α-AlF3(01-12) + 1 AlF3, ligand transfer F* + BBr3 → Br* + BFBr2, which hands Br to the added Al atom (originally bonded to 5 F), 1.92 nm² supercell by r2SCAN+rVV10 (remark: not checked against measurements) → E(most strongly bound state found) − E(separated reactants) -1.55 eV, reaction energy from the most strongly bound state found to the separated products 1.21 eV